According to LC-ωPBE-D3(BJ)/SMD//B3LYP-D4, the aqueous oxidation of the Si-Ge bond of Si(OH)2-Ge on an edge of a ten-atom cage cut from silicon and capped with H, as on a (100) face, with Si elsewhere (a cluster model of SiGe) by HO2⁻ (3 further explicit waters, etchant at 1 mol/L, multistep oxidation) (remark: this method missed its lab check; the change with temperature is unreliable; ωB97M-V's barriers for Ge and SiGe are far above those from measured etch rates) has a log10 of the Eyring rate per bond in s⁻¹ (80 °C, 1 mol/L of etchant) of 4.6. According to ωB97M-V//r2SCAN+rVV10, GaAs(110) with one OH on each top Ga and one H on each top As, with adsorbed CF2 (coverage 0.74 per nm², intact) (remark: not checked against measurements; the surface is metastable, as it has a lower form; at best metastable, as a reacted form is lower in r2SCAN+rVV10; a bond of the surface opens) has an adsorption energy (negative if bound) of -0.92 eV. According to r2SCAN+rVV10, initially clean rutile SnO2(110) with 2.3 O atoms per nm² each replaced by 2 Br atoms (1.29 nm² cell) (remark: from a provisional projection; sensitive to the slab's thickness) has a mean Br-Sn ICOHP (added Br bonded to 2 Sn) of -3.60 eV and a mean Br-Sn bond order ICOBI (added Br bonded to 2 Sn) of 0.51. At the RPBE on r2SCAN geometries level, a substitutional Ca dopant (Ca_Ru) in Ru (P63/mmc, No. 194) (remark: not checked against measurements) shows a solution energy (against bulk Ca) of 2.65 eV. According to ωB97M-V/SMD//B3LYP-D4 with 12 explicit outer waters and a learned potential's vibrations, the aqueous conversion of [Fe(C2H8N2)(OH)(H2O)3]⁺ (octahedral, quintet, ligand bound by 2 amine N) to [Fe(C2H8N2)(OH)(H2O)2]⁺ (square pyramidal, quintet, ligand bound by 2 amine N) (balanced by liquid water; ligand, in any protonation state: ethylenediamine) (remark: not checked against measurements; unsure by about 10 kJ/mol) has a standard Gibbs energy change at 25 °C of 10.0 kJ/mol. At the HSE06 ΔSCF on r2SCAN geometries level, an In atom (with a share of the trapped electrons; neighbours O at 2.09, 2.21, 2.32 and 2.38 Å; nearest metal In at 3.03 Å; 2.85 Å from the defect) at interstitial H (charge -1; as a hydroxyl; nearest metals Zn at 2.5 Å, In at 2.6 Å, In at 2.8 Å, In at 2.9 Å and In at 3.3 Å) in amorphous In-Ga-Zn oxide (In:Ga:Zn = 10:1:1) (remark: not checked against measurements; a learned potential made the glass; it may ionize in a larger cell; metals trap two of the electrons, and in HSE06 such forms are almost never as stable as charge +1; without the cell's charged background, about 0.2 eV higher per unit of positive charge) shows a core-level In 3d binding-energy shift (relative to its element's mean in the defect-free film) of -0.55 eV. At the RPBE//rev-vdW-DF2 level, the reaction RhCl(PF3)2* → Rh(PF3)2* + Cl* on Rh(211) precovered with 7.9 CH3 per nm² (1.78 nm² cell) (remark: the barrier may be too high, as the path starts above the reactants' lowest state; the saddle has no imaginary mode on a rigid slab; the layer rearranges into a higher form than its reference, and a lower one may exist; the search may have missed a lower arrangement of the layer) shows an energy of the transition state relative to the gas-phase reactant of 3.18 eV. At the r²SCAN level, nonpolar orthorhombic Pbcn HfO2 co-doped with 3.12 cat.% La and 3.12 cat.% Y and charge-compensated by vacancies on 1.56% of the oxygen sites (stress-free, one quasi-random Hf30LaYO63 cell) (remark: not checked against measurements) shows an energy relative to the polar Pca21 phase of 37.1 meV per formula unit.